Y3Se2S (Immm, No. 71) by r²SCAN → shear modulus 41.2 GPa, Young's modulus 107 GPa, Poisson ratio 0.29, density 5.50 g/cm³, hydrostatic bulk modulus 86.7 GPa, universal anisotropy index 2.5
Hf6FeGa2 (P-62m) by r²SCAN → shear modulus 57.8 GPa, Young's modulus 149 GPa, Poisson ratio 0.29, density 12.2 g/cm³, hydrostatic bulk modulus 118 GPa, universal anisotropy index 0.41
ScGe2TaO8 (I-4m2, No. 119) by r²SCAN → shear modulus 94.5 GPa, Young's modulus 248 GPa, Poisson ratio 0.31, density 6.18 g/cm³, hydrostatic bulk modulus 219 GPa, universal anisotropy index 0.97
Sr2CuO2Br (R-3m, No. 166) by r²SCAN → shear modulus 20.3 GPa, Young's modulus 54.0 GPa, Poisson ratio 0.33, density 4.36 g/cm³, hydrostatic bulk modulus 53.0 GPa, universal anisotropy index 0.48
Sc3RhAl2 (P4/mmm, No. 123) by r²SCAN → shear modulus 42.2 GPa, Young's modulus 111 GPa, Poisson ratio 0.31, density 4.40 g/cm³, hydrostatic bulk modulus 97.3 GPa, universal anisotropy index 3.3
ScTi4N5 (Immm, No. 71) by r²SCAN → shear modulus 194 GPa, Young's modulus 472 GPa, Poisson ratio 0.22, density 5.19 g/cm³, hydrostatic bulk modulus 277 GPa, universal anisotropy index 0.05
NiCuSi (P63/mmc) by r²SCAN → shear modulus 60.0 GPa, Young's modulus 163 GPa, Poisson ratio 0.36, density 7.44 g/cm³, hydrostatic bulk modulus 193 GPa, universal anisotropy index 0.76
Y3Ag3Bi4 (I-43d) by r2SCAN+rVV10 → shear modulus 34.7 GPa, Young's modulus 89.5 GPa, Poisson ratio 0.29, density 9.24 g/cm³, hydrostatic bulk modulus 70.7 GPa, universal anisotropy index 0.02
Ba2MgMo4O10(SeO3)4 (P1) by r2SCAN+U → shear modulus 23.0 GPa, Young's modulus 59.6 GPa, Poisson ratio 0.29, density 4.48 g/cm³, hydrostatic bulk modulus 42.7 GPa, universal anisotropy index 1.4
Ca3Al2Sb4 (C2/c, No. 15) by r2SCAN+rVV10 → shear modulus 24.5 GPa, Young's modulus 61.7 GPa, Poisson ratio 0.26, density 4.16 g/cm³, hydrostatic bulk modulus 41.1 GPa, universal anisotropy index 0.43
CaNi3Al2 (P6/mmm) by r²SCAN → shear modulus 71.5 GPa, Young's modulus 178 GPa, Poisson ratio 0.24, density 5.02 g/cm³, hydrostatic bulk modulus 114 GPa, universal anisotropy index 0.06
Mg2AuZn (Cmcm, No. 63) by r²SCAN → shear modulus 35.1 GPa, Young's modulus 90.8 GPa, Poisson ratio 0.29, density 7.21 g/cm³, hydrostatic bulk modulus 73.6 GPa, universal anisotropy index 1.1
La3ONS2 (C2/m) by r²SCAN → shear modulus 36.5 GPa, Young's modulus 93.1 GPa, Poisson ratio 0.27, density 5.24 g/cm³, hydrostatic bulk modulus 62.7 GPa, universal anisotropy index 0.98
Ca5SnTe6 (C2/m) by r2SCAN+rVV10 → shear modulus 26.4 GPa, Young's modulus 65.7 GPa, Poisson ratio 0.24, density 4.67 g/cm³, hydrostatic bulk modulus 42.3 GPa, universal anisotropy index 0.95
Ba3MgMo2O9 (C2, No. 5) by r2SCAN+U → shear modulus 80.2 GPa, Young's modulus 200 GPa, Poisson ratio 0.25, density 6.34 g/cm³, hydrostatic bulk modulus 133 GPa, universal anisotropy index 0.08
YPtCuGa2 (P4/nmm) by r²SCAN → shear modulus 24.7 GPa, Young's modulus 69.2 GPa, Poisson ratio 0.40, density 9.11 g/cm³, hydrostatic bulk modulus 120 GPa, universal anisotropy index 0.48
Ca2ScGaSe5 (Cmc21) by r²SCAN → shear modulus 25.8 GPa, Young's modulus 65.5 GPa, Poisson ratio 0.27, density 4.50 g/cm³, hydrostatic bulk modulus 46.9 GPa, universal anisotropy index 0.59
Bi3AlMo2O12 (C2/c, No. 15) by r²SCAN → shear modulus 41.6 GPa, Young's modulus 107 GPa, Poisson ratio 0.29, density 7.06 g/cm³, hydrostatic bulk modulus 83.8 GPa, universal anisotropy index 0.51
Sr3GeSe4 (Pmn2_1, No. 31) by r2SCAN+rVV10 → shear modulus 22.1 GPa, Young's modulus 56.3 GPa, Poisson ratio 0.27, density 4.60 g/cm³, hydrostatic bulk modulus 41.6 GPa, universal anisotropy index 2.0
Fr2PbI2Cl2 (I4/mmm, No. 139) by r2SCAN+rVV10 → shear modulus 6.2 GPa, Young's modulus 16.6 GPa, Poisson ratio 0.34, density 5.28 g/cm³, hydrostatic bulk modulus 17.0 GPa, universal anisotropy index 6.9
MnIr5 (Cm, No. 8) by r²SCAN → shear modulus 145 GPa, Young's modulus 375 GPa, Poisson ratio 0.30, density 19.9 g/cm³, hydrostatic bulk modulus 306 GPa, universal anisotropy index 0.36
gamma-TiCu (P4/nmm) by r²SCAN → shear modulus 67.1 GPa, Young's modulus 174 GPa, Poisson ratio 0.30, density 6.56 g/cm³, hydrostatic bulk modulus 145 GPa, universal anisotropy index 0.68; vs experiment: TiCu (amorphous): Poisson's ratio 0.36 (293 K); TiCu (amorphous): Young's modulus 98.1 GPa, density 6.25 g/cm³
Mg8Pt2In (C2/m, No. 12) by r²SCAN → shear modulus 15.2 GPa, Young's modulus 41.5 GPa, Poisson ratio 0.36, density 4.97 g/cm³, hydrostatic bulk modulus 50.0 GPa, universal anisotropy index 4.2
Al2GeO4 (Ama2, No. 40) by r²SCAN → shear modulus 36.2 GPa, Young's modulus 90.7 GPa, Poisson ratio 0.25, density 3.29 g/cm³, hydrostatic bulk modulus 58.6 GPa, universal anisotropy index 1.2